| compound | symmetry | case | method | remark | result |
|---|---|---|---|---|---|
| sinoite (N2OSi2) | - | Fe incorporated on the Si sublattice, μ_tot(q = +1) = 3 μB, μ_tot(q = 0) = 4 μB | HISS | the spin is unsure; such values missed their lab check | Franck–Condon shift d_FC in charge state +1, from the geometry of charge state 0 0.86 eV; dimensionless Huang–Rhys coupling constant S for the defect relaxing in charge state +1 from its charge 0 geometry 12; effective phonon frequency ħΩ for charge state +1 in the +1/0 configuration coordinate diagram 63 meV; Franck–Condon shift d_FC in charge state 0, from the geometry of charge state +1 0.97 eV; dimensionless Huang–Rhys coupling constant S for the defect relaxing in charge state 0 from its charge +1 geometry 12; effective phonon frequency ħΩ for charge state 0 in the +1/0 configuration coordinate diagram 70 meV |
| ordered Hf0.5Zr0.5O2 | Pc | defect pair of Sr incorporated on the Hf sublattice and Sr incorporated on the Hf sublattice, polar orthorhombic phase, Hf and Zr in alternate (001) planes, charge -2, atom: O with 1 O at 1.50 Å, 1 Zr at 2.11 Å, 2 Sr at 2.34 to 2.47 Å and 1 Hf at 2.81 Å, 2.3 Å from the defect | HSE06 ΔSCF on r²SCAN geometries | such values missed their lab check | O 1s core-level shift relative to the same site in the perfect crystal 2.65 eV; O 1s BE shift referenced to the mean over O sites in the pristine host 2.41 eV |
| a shorted capacitor of polar (Pca21) ZrO2 (001) between N-ended VN(111) electrodes | - | 8 cation planes thick, rock-salt VN strained to fit the film, abrupt single-domain model, polarization counted from cubic fluorite | r²SCAN+rVV10 | not checked against measurements; the electrode is strained by up to 5.0%; an electrode reconstructed | normal component of the electric field within the film (negative if directed against the polarisation) 4.9 MV/cm |
| reaction Mo(CH2CHCH2)Cp(CO)2* → Mo(cyclo[CCHCHCHCH])(CH2CHCH2)(CO)2* + H* on Mo(110) precovered with 11.4 O per nm² | - | supercell area of 1.75 nm² | harmonic transition-state theory on optB88-vdW//rev-vdW-DF2 | the same calculation in rev-vdW-DF2 missed its lab check on clean surfaces' barriers; the layer has a lower arrangement that the search missed; the layer rearranges into a higher form than its reference, and a lower one may exist; may be too fast, as any rise to the separated fragments isn't counted | log10(reaction probability per collision from the gas) at 300 °C, site blocking by the layer ignored -11.3 |
| In-Ga-Zn oxide (amorphous, 1:2:1 metal atomic ratio) | - | O atom (bonded to 1 In, 2 Ga and 1 Zn; 3.60 Å from the defect) at an O vacancy (charge 0; the missing O was bonded to 1 In and 2 Zn; nearest metals Zn at 1.6 Å, In at 1.6 Å, Zn at 1.9 Å, Ga at 3.4 Å and Ga at 3.6 Å) | LAK on r²SCAN geometries | such values missed their lab check; a learned potential made the glass; the sign means little, as η is near 1 | ¹⁷O quadrupolar coupling constant C_Q -2.47 MHz |
| non-crystalline Ga-Zn oxide of metal composition Ga:Zn = 1:1 | - | O atom (bonded to 2 Ga and 1 Zn; 2.99 Å from the defect) at an O vacancy holding one H (charge +1; as H on metal; the missing O was bonded to 2 Ga and 2 Zn; nearest metals Ga at 1.8 Å, Ga at 2.1 Å, Zn at 2.4 Å, Zn at 2.4 Å and Zn at 3.5 Å) | r2SCAN meta-GGA | such values missed their lab check; a learned potential made the glass | ¹⁷O quadrupolar coupling constant C_Q 5.70 MHz; EFG asymmetry parameter η 0.38 |
| antipolar Pbca-ZrO2 with 6.25% of the host cations replaced by cerium | - | on a (001) polar-phase template at +3% epitaxial strain, in its own energetically favored orientation, one Zr30Ce2O64 quasirandom configuration | r²SCAN+rVV10 | - | effective number of nearest neighbors of Ce 6.7; average length of bonds to Ce 2.287 Å; effective number of nearest neighbors of Zr 6.8; average length of bonds to Zr 2.172 Å; effective number of nearest neighbors of O 3.4; average length of bonds to O 2.175 Å |
| ordered Ga0.875Al0.125As | F-43m | Ru incorporated on the Al sublattice, ordered phase of the alloy | r2SCAN meta-GGA | - | Q_Bader(Ru), q = +1 0.13 e; Q_Bader(Ru), q = 0 0.11 e |
| hydroxylated m-ZrO2(-111) slab with 4.5 bridge-bonded OH per nm² of surface | - | N atom (bonded to 2 C and Hf, and to Zr of the surface; one of 2 alike) of intact adsorbed Hf(NEtMe)4, at a coverage of 0.75/nm² | r²SCAN on r²SCAN+rVV10 geometries | at best metastable, as a reacted form is lower; a bond of the surface opens | ground-state partial charge on N from Bader analysis -1.27 e; Bader charge on core-ionised N, counting the hole's positive charge -1.20 e; change in adsorbate Bader electron population from the ground state to the core-hole state (overestimates electron transfer) 0.21; full span of initial-state N 1s XPS shifts within the set of like atoms (highest − lowest) 0.09 eV |
| diffusion of the Ni self-interstitial along the coincidence interface of Si-terminated NiSi2(111) with O-terminated α-quartz SiO2(0001) | - | 7:4 heterointerface supercell, azimuthal angle 19.1°, misfit strain of 2.4% and 2.4% accommodated in SiO2 | GGA-PBEsol | the same calculation in r2SCAN missed its lab check; an idealized interface; a path might leave an antisite behind | lowest-direction migration energy relative to bulk 0.14 eV; migration barrier in the easiest direction minus the bulk's, plus the segregation energy -1.25 eV |
| non-crystalline In-Zn oxide of metal composition In:Zn = 1:5 | - | Zn atom (bonded to 4 O; 3.21 Å from the defect) at an O vacancy (charge 0; the missing O was bonded to 4 Zn; nearest metals Zn at 1.7 Å, Zn at 1.8 Å, Zn at 1.9 Å, Zn at 2.1 Å and Zn at 3.2 Å) | r2SCAN meta-GGA | not checked against measurements; a learned potential made the glass; it may ionize in a larger cell; with the core hole its sign may differ | initial-state ΔBE(Zn 1s) vs. the Zn mean in the defect-free film 0.07 eV; change in the atom's initial-state Zn 1s binding energy on introducing the defect 0.00 eV |
| single Au atom adsorbed at the B step edge (triangular microfacet) of Al(111) | - | - | RPBE | the same calculation in r2SCAN+rVV10 missed its lab check on barriers | terrace hopping barrier, upper terrace 0.103 eV; diffusion barrier for hopping along the lower step edge 0.499 eV; downhill hopping barrier across the step, from the upper edge 0.151 eV; excess energy of the hop-down transition state over the terrace-hop transition state -0.009 eV; step-descent barrier by exchange, from the upper step edge 0.111 eV; Schwoebel barrier for exchange at the step edge (descent saddle less terrace saddle) -0.049 eV |
| bare InP(110) following bromine adsorption, 5.4 × 10¹⁴ cm⁻² Br added | - | removal of one surface atom as InBr3(g), 1.47 nm² supercell | RPBE//r²SCAN+rVV10 | not checked against measurements; a rebuilt layer, which a real surface needn't reach; an upper bound | removal energy of the most easily removed site found, with surface species providing any ligands 1.42 eV |
| added V atom in a-Ru72B28 | - | inserted into the largest voids, then relaxed, average over sites | r2SCAN meta-GGA | a learned potential made the glass | Bader partial charge of vanadium at rest, not at the saddle point 1.21 e; Bader volume of V at its equilibrium site 8.6 Å3; μ(V) at the equilibrium site 0 μ_B; nearest-neighbor distance of V in the relaxed structure 2.27 Å |
| ordered Ga0.125Al0.875N | Cm | Au incorporated on the Ga sublattice, ordered phase of the alloy | r²SCAN with HSE06 band edges | - | q_min (lowest stable charge state) -2 e |
| copper replacing one host atom in the outermost plane of the ruthenium (10-11) surface | - | - | r²SCAN+rVV10 on rescaled rev-vdW-DF2 geometries | the same calculation in rev-vdW-DF2 missed its lab check on pure metals | energy to replace one ruthenium atom with copper using the elemental solids as reservoirs -0.14 eV; seg. energy (ref. like site at depth 4.4 Å, negative favors this site) -1.02 eV |
| Nb2N | P-31m | Na migration by the vacancy mechanism, on Nb's site, paired with a vacancy of Nb | optB86b-vdW on r²SCAN geometries | not checked against measurements; activation energies built on it missed their lab check | migration barrier within the (001) plane 3.58 eV; upper bound on the 3D migration barrier 3.84 eV; maximum saddle-point energy of the dopant-moving jumps, with the lowest dopant–vacancy pair as zero 1.43 eV |
| scandium-doped HfO2 in the polar Pca2_1 phase, Sc on 6.25% of cation sites with compensating V_O on 1.56% of O sites | - | (111) growth plane, +2% biaxial strain, disorder represented by a single quasi-random Hf30Sc2O63 supercell | r²SCAN+rVV10 | - | average anion off-centering along the polar direction, relative to the fluorite sites 0.250 Å |
| AsH3 adsorbed on bare Ni(111) | - | coverage 1.20 per nm², intact | r²SCAN+rVV10 | at best metastable, as a reacted form is lower in r2SCAN+rVV10 | deformation energy of the surface 0.04 eV; deformation energy of the adsorbate 0.06 eV; ΔE_int of the deformed adsorbate and slab -1.21 eV; ΔE_c,nl on adsorption (nonlocal dispersion term) -0.26 eV; ΔZPE of adsorption 0.05 eV; harmonic wavenumber of the highest-frequency adsorbate mode 2192 cm-1 |
| (101) surface of α-cristobalite SiO2 with 4.9 Q³ silanols/nm² | - | band of the rock of CH3 bonded to Si (mixed with the antisymmetric Si-C stretch of CH3 bonded to Si; the 3rd highest in wavenumber of 3 such; one mode per cell) at the reacting site after the step O-H* + SiMe3(OEt) → O-SiMe2(OEt)* + CH4, 1.6 nm² surface cell | GGA-PBEsol | not checked against measurements; the product may have lower forms; rough, from few k-points | total in-plane IR intensity per cell (both components added) 0.5 km/mol |
| Rh(Me-amd)(CO)2 adsorbed on Rh(111) precovered with 15.9 Zn per nm² | - | 1.57 nm² cell, Me-amd: N,N'-dimethylacetamidinate | r²SCAN+rVV10//rev-vdW-DF2 | the same calculation in rev-vdW-DF2 missed its lab check on clean surfaces; the slab's lower magnetic state isn't used | adsorption energy E_ads (negative = bound) -1.73 eV |
| bare bixbyite Y2O3(111) | - | O atom (in C5H7O2; bonded to C, and to Y of the surface) of reacted acetylacetone (enol) (split into C5H7O2 (on Y) and H (on O)), coverage 0.52 per nm² | r²SCAN ΔSCF on r²SCAN+rVV10 geometries | its lab check passed, but had no case like this; other products may be lower | BE(O 1s) relative to E_vac of the surface prior to adsorption (single-line experimental calibration) 536.61 eV; O 1s binding energy shift relative to the substrate peak 2.80 eV; O 1s core-level shift excluding final-state screening, relative to the same line of the substrate 2.05 eV; final-state contribution to the O 1s core-level shift relative to the substrate peak 0.75 eV |
| H-passivated Si(100)-2×1 surface made up of H–Si–Si–H dimers | - | band of the antisymmetric deformation of CH3 bonded to O (mixed with the antisymmetric deformation of CH3 bonded to C; umbrella of CH3 bonded to O; 2 modes per cell) at the reacting site after the step Si-H* + Hf(MeCp)2Me(OMe) → Si-Hf(MeCp)2(OMe)* + CH4, 1.2 nm² surface cell | r²SCAN+rVV10 | the product may have lower forms | contrib. of named motion to band 44 % |
| erbium-doped Hf0.5Zr0.5O2 in the polar Pca2_1 phase, Er on 6.25% of cation sites with compensating V_O on 1.56% of O sites | - | on a (001) polar-phase template at -2% epitaxial strain, in its own energetically favored orientation, one Hf15Zr15Er2O63 quasirandom configuration | DFT-LDA | not checked against measurements | total energy difference with respect to the Pca2_1 ferroelectric film -25.1 meV per formula unit |